| compound | case | functional | remark | result |
|---|---|---|---|---|
| displacement of one H2O from [Au(NO3)(H2O)3]²⁺(aq) by NO3⁻(aq) to form [Au(NO3)2(H2O)2]⁺(aq) | ligand, in any protonation state: nitrate | ωB97M-V/SMD//B3LYP-D4 with 12 explicit outer waters plus a DLPNO-CCSD(T) correction found without them | the same calculation in ωB97M-V/SMD missed its lab check; the method's mean absolute error on like measurements is 2.3 log units | log10 of the binding constant at 25 °C 3.6 |
| aqueous equilibrium [Ce(C2O4)2(H2O)4]⁻ + C2O4²⁻ ⇌ [Ce(C2O4)3(H2O)2]³⁻ + 2 H2O | ligand, in any protonation state: oxalate | ωB97M-V/C-PCM//B3LYP-D4 with no outer waters | the same calculation in ωB97M-V/SMD missed its lab check | log10 of the binding constant at 25 °C 13.1 |
| displacement of one H2O from [Cr(H3SiO4)(H2O)5]²⁺(aq) by H3SiO4⁻(aq) to form [Cr(H3SiO4)2(H2O)4]⁺(aq) | ligand, in any protonation state: silicate | ωB97M-V/C-PCM//B3LYP-D4 with no outer waters | the same calculation in ωB97M-V/SMD missed its lab check | log10 of the binding constant at 25 °C 25.8 |
| reaction [Cu(H2O)6]²⁺ + C6H8N3O2⁻ ⇌ [Cu(C6H8N3O2)(H2O)4]⁺ + 2 H2O in aqueous solution | ligand, in any protonation state: L-histidinate | ωB97M-V/SMD//B3LYP-D4 with 12 explicit outer waters | this method missed its lab check; the method's mean absolute error on like measurements is 2.5 log units | log10 of the binding constant at 25 °C 15.4; standard Gibbs energy of reaction at 25 °C -88.1 kJ/mol |
| the aqueous equilibrium [Y(H2PO4)(H2O)7]²⁺ + H2PO4⁻ ⇌ [Y(H2PO4)2(H2O)6]⁺ + H2O | ligand, in any protonation state: phosphate | LC-ωPBE-D3(BJ)/SMD//B3LYP-D4 with no outer waters | the same calculation in ωB97M-V/SMD missed its lab check; the method's mean absolute error on like measurements is 10.4 log units | log10 of the binding constant at 25 °C 9.3 |
| reaction [Ce(H2O)8]³⁺ + C2H3O3⁻ ⇌ [Ce(C2H3O3)(H2O)7]²⁺ + H2O in aqueous solution | ligand, in any protonation state: glycolate | PBE0-D3(BJ)/SMD//B3LYP-D4 with no outer waters | the same calculation in ωB97M-V/SMD missed its lab check; the method's mean absolute error on like measurements is 10.0 log units | log10 of the binding constant at 25 °C 5.3 |
| the aqueous equilibrium [Au(C3H4N2)(OH)] + C3H3N2⁻ ⇌ [Au(C3H3N2)2]⁻ + H2O | ligand, in any protonation state: imidazole | ωB97M-V/SMD//B3LYP-D4 with 12 explicit outer waters | this method missed its lab check; the method's mean absolute error on like measurements is 2.5 log units | log10 of the binding constant at 25 °C 9.6; standard Gibbs energy of reaction at 25 °C -54.7 kJ/mol |
| reaction [Cd(C2H4NO2)(H2O)4]⁺ + C2H4NO2⁻ ⇌ [Cd(C2H4NO2)2(H2O)2] + 2 H2O in aqueous solution | ligand, in any protonation state: glycinate | r²SCAN-D4/SMD//B3LYP-D4 with no outer waters | the same calculation in ωB97M-V/SMD missed its lab check; the method's mean absolute error on like measurements is 10.1 log units | log10 of the binding constant at 25 °C 10.1 |
| reaction [Ir(H2O)6]³⁺ + C2H3O2⁻ ⇌ [Ir(C2H3O2)(H2O)5]²⁺ + H2O in aqueous solution | ligand, in any protonation state: acetate | ωB97M-V/SMD//B3LYP-D4 with 12 explicit outer waters | this method missed its lab check; the method's mean absolute error on like measurements is 2.5 log units | log10 of the binding constant at 25 °C 5.9; standard Gibbs energy of reaction at 25 °C -33.7 kJ/mol |
| aqueous complexation reaction [Cr(H2O)6]³⁺ + Br⁻ = [CrBr(H2O)5]²⁺ + H2O | - | ωB97M-V/SMD//B3LYP-D4 with 12 explicit outer waters | this method missed its lab check; the method's mean absolute error on like measurements is 2.5 log units | log10 of the binding constant at 25 °C -2.9; standard Gibbs energy of reaction at 25 °C 16.7 kJ/mol |
| aqueous complexation reaction [Cr(H2O)6]3+ + C2H7NO = [Cr(C2H8NO)(OH)(H2O)4]3+ + H2O | ligand, in any protonation state: ethanolamine | PBE0-D3(BJ)/SMD//B3LYP-D4 with no outer waters | the same calculation in ωB97M-V/SMD missed its lab check; the method's mean absolute error on like measurements is 10.0 log units | log10 of the binding constant at 25 °C 11.5 |
| the aqueous equilibrium [Cr(H2O)6]³⁺ + C2H4O7P2⁴⁻ ⇌ [Cr(C2H5O7P2)(OH)(H2O)3]⁻ + 2 H2O | ligand, in any protonation state: 1-hydroxyethane-1,1-diphosphonate | PBE0-D3(BJ)/SMD//B3LYP-D4 with no outer waters | the same calculation in ωB97M-V/SMD missed its lab check; the method's mean absolute error on like measurements is 10.0 log units | log10 of the binding constant at 25 °C 55.0 |
| aqueous equilibrium [Ag(H2O)5]⁺ + C10H12N2O8⁴⁻ ⇌ [Ag(C10H12N2O8)(H2O)]³⁻ + 4 H2O | ligand, in any protonation state: ethylenediaminetetraacetate | PBE0-D3(BJ)/SMD//B3LYP-D4 with no outer waters | the same calculation in ωB97M-V/SMD missed its lab check; the method's mean absolute error on like measurements is 10.0 log units; a structure keeps a stray imaginary mode | log10 of the binding constant at 25 °C 21.8 |
| the aqueous equilibrium [Co(H3SiO4)(H2O)5]²⁺ + H3SiO4⁻ ⇌ [Co(H3SiO4)2(H2O)4]⁺ + H2O | ligand, in any protonation state: silicate | r²SCAN-D4/SMD//B3LYP-D4 with no outer waters | the same calculation in ωB97M-V/SMD missed its lab check; the method's mean absolute error on like measurements is 10.1 log units | log10 of the binding constant at 25 °C 17.4 |
| ligand exchange reaction [Sn(H2O)5]²⁺ + NH3 → [Sn(NH3)(H2O)4]²⁺ + H2O in water | - | PBE0-D3(BJ)/SMD//B3LYP-D4 with 12 explicit outer waters | the same calculation in ωB97M-V/SMD missed its lab check; the method's mean absolute error on like measurements is 3.3 log units | log10 of the binding constant at 25 °C 2.6 |
| reaction [Rh(H2O)6]³⁺ + C2O4²⁻ ⇌ [Rh(C2O4)(H2O)4]⁺ + 2 H2O in aqueous solution | ligand, in any protonation state: oxalate | ωB97M-V/SMD//B3LYP-D4 with 12 explicit outer waters plus a DLPNO-CCSD(T) correction found without them | the same calculation in ωB97M-V/SMD missed its lab check; the method's mean absolute error on like measurements is 2.3 log units | log10 of the binding constant at 25 °C 20.2 |
| reaction [Fe(H2O)6]³⁺ + C5H10NO2S⁻ ⇌ [Fe(C5H11NO2S)(OH)(H2O)4]²⁺ + H2O in aqueous solution | ligand, in any protonation state: L-methioninate | PBE0-D3(BJ)/SMD//B3LYP-D4 with 12 explicit outer waters | the same calculation in ωB97M-V/SMD missed its lab check; the method's mean absolute error on like measurements is 3.3 log units | log10 of the binding constant at 25 °C 10.3 |
| reaction [Al(C2H4NO2)(H2O)4]²⁺ + C2H4NO2⁻ ⇌ [Al(C2H4NO2)2(H2O)2]⁺ + 2 H2O in aqueous solution | ligand, in any protonation state: glycinate | ωB97M-V/SMD//B3LYP-D4 with 12 explicit outer waters plus a DLPNO-CCSD(T) correction found without them | the same calculation in ωB97M-V/SMD missed its lab check; the method's mean absolute error on like measurements is 2.3 log units | log10 of the binding constant at 25 °C 8.1 |
| aqueous-phase ligand exchange [Cd(C3H2O4)(H2O)6] + C3H2O4²⁻ → [Cd(C3H2O4)2(H2O)3]²⁻ + 3 H2O | ligand, in any protonation state: malonate | r²SCAN-D4/SMD//B3LYP-D4 with no outer waters | the same calculation in ωB97M-V/SMD missed its lab check; the method's mean absolute error on like measurements is 10.1 log units | log10 of the binding constant at 25 °C 9.7 |
| the aqueous equilibrium [Pb(H2O)6]²⁺ + C10H12N2O8⁴⁻ ⇌ [Pb(C10H12N2O8)]²⁻ + 6 H2O | ligand, in any protonation state: ethylenediaminetetraacetate | ωB97M-V/SMD//B3LYP-D4 with no outer waters | this method missed its lab check; the method's mean absolute error on like measurements is 9.3 log units | log10 of the binding constant at 25 °C 40.1; standard Gibbs energy of reaction at 25 °C -229.0 kJ/mol |
| aqueous ligand substitution [Ce(H2O)8]³⁺ + C6H15NO3 → [Ce(C6H15NO3)(H2O)5]³⁺ + 3 H2O | ligand, in any protonation state: triethanolamine | r²SCAN-D4/SMD//B3LYP-D4 with no outer waters | the same calculation in ωB97M-V/SMD missed its lab check; the method's mean absolute error on like measurements is 10.1 log units; Ce's f orbital was held fixed, which can move it by several kJ/mol | log10 of the binding constant at 25 °C 6.0 |
| aqueous complexation reaction [Au(C3H4N2)(H2O)3]3+ + C3H4N2 = [Au(C3H4N2)2(H2O)2]3+ + H2O | ligand, in any protonation state: imidazole | ωB97M-V/SMD//B3LYP-D4 with no outer waters | this method missed its lab check; the method's mean absolute error on like measurements is 9.3 log units | log10 of the binding constant at 25 °C 19.9; standard Gibbs energy of reaction at 25 °C -113.9 kJ/mol |
| formation of [Sc(C6H4O2)2(H2O)2]⁻ from [Sc(C6H4O2)(H2O)4]⁺ and C6H4O2²⁻ in aqueous solution with release of 2 H2O | ligand, in any protonation state: catecholate | PBE0-D3(BJ)/SMD//B3LYP-D4 with 12 explicit outer waters | the same calculation in ωB97M-V/SMD missed its lab check; the method's mean absolute error on like measurements is 3.3 log units | log10 of the binding constant at 25 °C 14.8 |
| the aqueous equilibrium [Pt(C2H3N3)(H2O)3]²⁺ + C2H3N3 ⇌ [Pt(C2H3N3)2(H2O)2]²⁺ + H2O | ligand, in any protonation state: 1,2,4-triazole | ωB97M-V/SMD//B3LYP-D4 with 12 explicit outer waters | this method missed its lab check; the method's mean absolute error on like measurements is 2.5 log units; a structure keeps a stray imaginary mode | log10 of the binding constant at 25 °C 10.5; standard Gibbs energy of reaction at 25 °C -59.9 kJ/mol |
| the aqueous equilibrium [Rh(NH3)2(H2O)4]³⁺ + NH3 ⇌ [Rh(NH3)3(H2O)3]³⁺ + H2O | - | ωB97M-V/C-PCM//B3LYP-D4 with no outer waters | the same calculation in ωB97M-V/SMD missed its lab check | log10 of the binding constant at 25 °C 13.6 |
| the aqueous equilibrium [Fe(C3H2O4)(H2O)4] + C3H2O4²⁻ ⇌ [Fe(C3H2O4)2(H2O)2]²⁻ + 2 H2O | ligand, in any protonation state: malonate | PBE0-D3(BJ)/SMD//B3LYP-D4 with no outer waters | the same calculation in ωB97M-V/SMD missed its lab check; the method's mean absolute error on like measurements is 10.0 log units | log10 of the binding constant at 25 °C 10.1 |
| formation of [Au(C3H4N2)2]⁺ from [Au(C3H4N2)(H2O)]⁺ and C3H4N2 in aqueous solution with release of H2O | ligand, in any protonation state: pyrazole | DLPNO-CCSD(T)/CBS//B3LYP-D4 plus ωB97M-V/SMD solvation with no outer waters | the same calculation in ωB97M-V/SMD missed its lab check; the method's mean absolute error on like measurements is 9.5 log units | log10 of the binding constant at 25 °C 9.9 |
| complexation equilibrium [Fe(H2O)6]²⁺ + Br⁻ ⇌ [FeBr(H2O)5]⁺ + H2O in water | - | ωB97M-V/C-PCM//B3LYP-D4 with no outer waters | the same calculation in ωB97M-V/SMD missed its lab check | log10 of the binding constant at 25 °C 5.0 |
| substitution of I⁻ for H2O in [CuI(H2O)4]⁺ to form [CuI2(H2O)3] in aqueous solution | - | PBE0-D3(BJ)/SMD//B3LYP-D4 with 12 explicit outer waters | the same calculation in ωB97M-V/SMD missed its lab check; the method's mean absolute error on like measurements is 3.3 log units | log10 of the binding constant at 25 °C -1.9 |
| the aqueous equilibrium [Ce(H2O)8]³⁺ + C4H5NO4²⁻ ⇌ [Ce(C4H5NO4)(H2O)6]⁺ + 2 H2O | ligand, in any protonation state: L-aspartate | ωB97M-V/SMD//B3LYP-D4 with no outer waters | this method missed its lab check; the method's mean absolute error on like measurements is 9.3 log units | log10 of the binding constant at 25 °C 17.1; standard Gibbs energy of reaction at 25 °C -97.6 kJ/mol |
| ligand exchange in water ([Hg(C2H3O2)(H2O)3]⁺ + C2H3O2⁻ ⇄ [Hg(C2H3O2)2(H2O)2] + H2O) | ligand, in any protonation state: acetate | PBE0-D3(BJ)/SMD//B3LYP-D4 with no outer waters | the same calculation in ωB97M-V/SMD missed its lab check; the method's mean absolute error on like measurements is 10.0 log units | log10 of the binding constant at 25 °C 11.8 |
| the aqueous equilibrium [Co(H2O)6]²⁺ + C6H18N4 ⇌ [Co(C6H18N4)(H2O)2]²⁺ + 4 H2O | ligand, in any protonation state: triethylenetetramine | LC-ωPBE-D3(BJ)/SMD//B3LYP-D4 with no outer waters | the same calculation in ωB97M-V/SMD missed its lab check; the method's mean absolute error on like measurements is 10.4 log units | log10 of the binding constant at 25 °C 30.1 |